Computed values

AlCoLa in P4/nmm, (001) face
functional: r2SCAN meta-GGA
γ_surf: 0.44 J/m²

B6Ba3Ca5N12Na2 in P-1
functional: TASK
calculated TASK lowest direct band gap minus fundamental band gap: 0.09 eV

Mg5SSe3Te in R3m, (11-20) face
functional: r²SCAN+rVV10
γ_surf: 0.73 J/m²

In2TiZr in I4/mmm
functional: r2SCAN meta-GGA
maximum local moment m_max: 0.87 Bohr magnetons
Js: 0.00 T
magnitude of the spin polarisation P at the Fermi energy: 0.00 %
E(lowest non-FM order) − E(FM): -36 meV per magnetic atom